rhombohedral LaFeO3 (R-3c), -3% uniaxial strain along [0001], other dimensions held
functional: DFT-r2SCAN
average nearest-neighbor distance ⟨dNN⟩: 2.074 Å
shortest bond length from Fe to its first coordination sphere: 1.990 Å
maximum distance from Fe to its first-shell neighbors: 1.990 Å

MgZnSe2 (R3m), -3.6% biaxial strain in the (0001) plane, other dimensions held
functional: DFT-r2SCAN
average nearest-neighbor distance ⟨dNN⟩: 2.430 Å
shortest bond length from Mg to its first coordination sphere: 2.474 Å
maximum distance from Mg to its first-shell neighbors: 2.524 Å

Br4 Ga1 In2 Na1 (P2/m), using the NaIn2GaI4 cell parameters
functional: DFT-r2SCAN
average nearest-neighbor distance ⟨dNN⟩: 3.319 Å
average nearest-neighbor distance at the 6-coordinate Br site: 3.384 Å

Al5 Pt1 Zn1 (P4/mmm), using the MgPtAl5 cell parameters
functional: DFT-r2SCAN
average nearest-neighbor distance ⟨dNN⟩: 2.650 Å
average nearest-neighbor distance at the 12-coordinate Zn site: 2.898 Å

AlB2-type VB2 (P6/mmm), +3% [0001] uniaxial strain, lateral dimensions fixed
functional: DFT-r2SCAN
average nearest-neighbor distance ⟨dNN⟩: 1.922 Å
shortest bond length from B to its first coordination sphere: 1.723 Å
maximum distance from B to its first-shell neighbors: 1.723 Å

Be1 Se1 Te2 Zn2 (P63mc), using the BeZn2STe2 cell parameters
functional: DFT-r2SCAN
average nearest-neighbor distance ⟨dNN⟩: 2.408 Å
d_avg (Se site to first-shell neighbours): 2.211 Å

Ca1 O8 Pd1 V2 (P-3), using the BaV2PdO8 cell parameters
functional: DFT-r2SCAN
average nearest-neighbor distance ⟨dNN⟩: 1.822 Å
average nearest-neighbor distance at the 12-coordinate Ca site: 2.918 Å

c-BN, -1.5% [111] uniaxial strain, lateral dimensions fixed
functional: DFT-r2SCAN
average nearest-neighbor distance ⟨dNN⟩: 1.543 Å
shortest bond length from N to its first coordination sphere: 1.543 Å
maximum distance from N to its first-shell neighbors: 1.562 Å

Nb1 Ta1 V1 (Imma), shear strain of +1.5% between the [100] and [001] directions
functional: DFT-r2SCAN
average nearest-neighbor distance ⟨dNN⟩: 2.721 Å
shortest bond length from Nb to its first coordination sphere: 3.009 Å
maximum distance from Nb to its first-shell neighbors: 3.263 Å

Li2 O4 Sr1 Ti1 (I-42m), using the Li2BaTiO4 cell parameters
functional: DFT-r2SCAN
average nearest-neighbor distance ⟨dNN⟩: 1.996 Å
average nearest-neighbor distance at the 8-coordinate Sr site: 2.759 Å

Se8 Sn3 Zr1 (P2/m), using the VSn3Se8 cell parameters
functional: r2SCAN+D3(BJ)
average nearest-neighbor distance ⟨dNN⟩: 2.682 Å
average nearest-neighbor distance at the 6-coordinate Zr site: 2.688 Å

Au2 Mg1 Sn1 Zn1 (P3m1), using the MgAu2ZnAl cell parameters
functional: DFT-r2SCAN
average nearest-neighbor distance ⟨dNN⟩: 2.584 Å
average nearest-neighbor distance at the 11-coordinate Sn site: 2.941 Å

As1 F4 O4 Sb3 (P1)
functional: r2SCAN+D3(BJ)
remark: doubtful: two programs disagree under rVV10
average nearest-neighbor distance ⟨dNN⟩: 1.905 Å
lattice constant c: 6.546 Å
average nearest-neighbor distance at the 3-coordinate Sb site: 1.977 Å

Bi1 Cl6 In1 K2 (R3), shear strain of +3.38% between the [11-20] and [0001] directions
functional: DFT-r2SCAN
average nearest-neighbor distance ⟨dNN⟩: 2.839 Å
shortest bond length from In to its first coordination sphere: 3.042 Å
maximum distance from In to its first-shell neighbors: 3.243 Å

Al3 Gd1 Sn1 (I4mm), using the GdGaAl3 cell parameters
functional: DFT-PBEsol
average nearest-neighbor distance ⟨dNN⟩: 2.630 Å
average nearest-neighbor distance at the 5-coordinate Sn site: 2.650 Å

Ga1 In3 Mg2 O8 (R-3m), under biaxial strain of -3.6% in the (11-20) plane, other dimensions fixed
functional: DFT-r2SCAN
average nearest-neighbor distance ⟨dNN⟩: 1.985 Å
shortest bond length from O to its first coordination sphere: 1.903 Å
maximum distance from O to its first-shell neighbors: 2.143 Å